First-principles data

compound	symmetry	theory	result
C7H2NBr2Cl	P21/m	r²SCAN+rVV10	average second-order on-site IFC of C atoms 731 N/m; average second-order on-site IFC of H atoms 230 N/m; average second-order on-site IFC of N atoms 639 N/m; average second-order on-site IFC of Br atoms 143 N/m; average second-order on-site IFC of Cl atoms 163 N/m
cubic Co2VGa	Fm-3m, No. 225	r2SCAN	average second-order on-site IFC of Co atoms 157 N/m; average second-order on-site IFC of V atoms 182 N/m; average second-order on-site IFC of Ga atoms 182 N/m
orthorhombic NaBaAlS3	Pnma, No. 62	r2SCAN	average second-order on-site IFC of Na atoms 28 N/m; average second-order on-site IFC of Ba atoms 71 N/m; average second-order on-site IFC of Al atoms 218 N/m; average second-order on-site IFC of S atoms 115 N/m
trigonal Ag2Cr2TiS6	P-31m, No. 162	r2SCAN	average second-order on-site IFC of Ag atoms 30 N/m; average second-order on-site IFC of Cr atoms 167 N/m; average second-order on-site IFC of Ti atoms 107 N/m; average second-order on-site IFC of S atoms 128 N/m